chalcopyrite ZnGeAs2 (I-42d); HSEsol; computed bandgap energy: 1.10 eV; vs measured: band gap 1.16 eV (chalcopyrite)
ZrSe3 (P2_1/m), structure relaxed with r2SCAN+D4; r2SCAN; high-frequency relative permittivity: 9.03
CaTaO2N (Pmc2_1); r2SCAN; cell parameter a: 7.790 Å; cell length b: 5.556 Å; unit-cell parameter c: 5.665 Å
HgIn2Te4 (I-42m); HSE06+D3; formation energy from the elements: -0.35 eV/atom